## Ir (Fm-3m), interstitial H, most stable site, H next to 6 Ir
DFT-r2SCAN results
remark: rough, from a coarse k-mesh
Ω_rel: 2.7 Å³

## MnP-type nickel monosilicide (Pnma), point defect S_Si
RPBE results
remark: not checked against measurements
Ω_rel: 2.1 Å³
rate of change of formation energy with (001) in-plane biaxial tensile strain: -32 meV/%
∂E_form/∂ε for [100] uniaxial loading with free lateral relaxation, tensile strain positive: 1 meV/%